{"formula": "Pt(001) on CaF2(111)", "xc": "r2SCAN+rVV10", "interface distance d_int [Å]": 2.43}
{"formula": "Ru(0001) on ThO2(111)", "xc": "r2SCAN+rVV10", "interface distance d_int [Å]": 1.85}
{"formula": "In(101) on HfSiO4(101) (zircon structure)", "xc": "r2SCAN+rVV10", "interface distance d_int [Å]": 2.50}
{"formula": "Pd(111) on SnO2(101)", "xc": "r2SCAN+rVV10", "interface distance d_int [Å]": 1.85}
{"formula": "V(110) on Hf-terminated SrHfO3(010)", "xc": "r2SCAN+rVV10", "interface distance d_int [Å]": 1.45}
{"formula": "Au(001) on LiTaO3(11−20) (lithium niobate structure)", "xc": "r2SCAN+rVV10", "interface distance d_int [Å]": 2.01}
{"formula": "Sb(0001) on CaO(001)", "xc": "r2SCAN+rVV10", "interface distance d_int [Å]": 3.23}
{"formula": "Rh(001) on β-gallia-structured Al2O3(100)", "xc": "r2SCAN+rVV10", "interface distance d_int [Å]": 2.30}
{"formula": "Ni(111) on Y2Si2O7(110) (thortveitite structure)", "xc": "r2SCAN+rVV10", "interface distance d_int [Å]": 2.07}
{"formula": "Co(0001) on tetragonal zirconia-structured ZrO2(101)", "xc": "r2SCAN+rVV10", "interface distance d_int [Å]": 1.75}
{"formula": "Au(001) on Li3PO4(010)", "xc": "r2SCAN+rVV10", "interface distance d_int [Å]": 2.61}
{"formula": "Ag(111) on Ta2O5(100)", "xc": "r2SCAN+rVV10", "interface distance d_int [Å]": 2.41}
{"formula": "CoAl(110) on Hf-terminated SrHfO3(101)", "xc": "r2SCAN+rVV10", "interface distance d_int [Å]": 2.09}
{"formula": "Pt(111) on BaWO4(001)", "xc": "r2SCAN+rVV10", "interface distance d_int [Å]": 2.26}
{"formula": "Ir(111) on Hf-terminated SrHfO3(010)", "xc": "r2SCAN+rVV10", "interface distance d_int [Å]": 2.15}
{"formula": "Cd(0001) on rock salt-structured TaN(110)", "xc": "r2SCAN+rVV10", "interface distance d_int [Å]": 2.47}